Calculated properties

Task: estimate the HSE06 result for LaPuO₅ (C2/c).
Answer: calculated least direct gap 3.04 eV

Task: estimate the r2SCAN result for Fe₂Ge (P6̄2m).
Answer: unscreened plasma energy of free electrons 3.35 eV, least unscreened plasma energy over polarisations 3.10 eV, lowest plasmon 20.59 eV, plasmonic quality −ε1/ε2 at 633 nm 0.28, sunlight absorbed by an opaque piece 39 % and daylight through a 10 nm film 23 %

Q: What does r²SCAN+rVV10 give for IrV3Te8 (C2/m)?
A: The electrons per atom (filled shells, Ir 5d) is 8.1, the band centre from the Fermi level (filled shells, Ir 5d) is -3.20 eV, the electrons per atom (filled shells, V 3d) is 3.9, the band centre from the Fermi level (filled shells, V 3d) is -1.68 eV, the electrons per atom (filled shells, Te 5s) is 1.9 and the band centre from the Fermi level (filled shells, Te 5s) is -11.27 eV.

Q: What does r2SCAN give for Pt₂SbAs (P3m1)?
A: The states at Fermi level with spin-orbit coupling is 0.39 per eV per atom.

Q: What does r2SCAN give for Li₅AlCl₈ (Cmmm)?
A: The mean Bader charge (Li) is 0.91 e, the mean Bader charge (Al) is 2.47 e and the mean Bader charge (Cl) is -0.88 e.

Q: What does r2SCAN give for Na₂LiCe₃S₆ (C2/m)?
A: The electron density of states mass is 3.5 m_e, the effective density of conduction states at 300 K is 1.6e+20 per cm³, the distance to the next conduction band of its spin is 0.00 eV, the distance to the conduction bottom of the other spin is 0.20 eV, the hole mass is 29 m_e and the hole density of states mass is 22 m_e.

Task: estimate the r²SCAN+U+rVV10 result for Tl2VBr4 (Pbam).
Answer: band centre from the valence band top (filled shells, Br 4p) -3.10 eV

Task: estimate the r2SCAN result for MnRh₄In₃ (P4/mmm).
Answer: absorption of a small sphere in water (400 to 700 nm) 16 μm²/μm³ and absorption of a small sphere in water (700 to 1350 nm) 5.6 μm²/μm³

Task: estimate the r2SCAN result for PdAuZn₆ (C2/m).
Answer: mean Bader basin volume (Pd) 17.8 Å³, mean Bader basin volume (Au) 20.5 Å³ and mean Bader basin volume (Zn) 13.1 Å³

Task: estimate the r2SCAN result for RuRh₄Pt₅ (P4/mmm).
Answer: states at the Fermi level 1.50 per eV per atom

Task: estimate the r2SCAN result for Ca₂Zn₄Ge₃Si (P4̄m2).
Answer: states at the Fermi level 0.19 per eV per atom

Q: What does r²SCAN+U give for Cu₂Pt₃O₈ (C2/m)?
A: The mean Bader basin volume (Cu) is 10.4 Å³, the mean Bader basin volume (Pt) is 12.5 Å³ and the mean Bader basin volume (O) is 11.2 Å³.

Q: What does r2SCAN give for Zr₄AuC₂ (Cmcm)?
A: The interband ε2 (0.5 eV) is 51, the interband ε2 (0.75 eV) is 39, the interband ε2 (1 eV) is 31, the interband ε2 (1.25 eV) is 26, the interband ε2 (1.5 eV) is 19 and the interband ε2 (2 eV) is 11.

Q: What does r²SCAN+rVV10 give for GdBiBr₆ (C2)?
A: The volume is 35.2 Å³/atom.

Q: What does r2SCAN give for Ca₂Ti₆O₁₁N₂ (Cm)?
A: The shear modulus is 56.9 GPa, the Young's modulus is 150 GPa, the Poisson ratio is 0.32, the density is 3.72 g/cm³, the hydrostatic bulk modulus is 129 GPa and the universal anisotropy index is 0.93.

Q: What does r2SCAN give for Ti2FeCoIr2In2 (P-4m2)?
A: The magnetic moment is 0.00 μB/atom.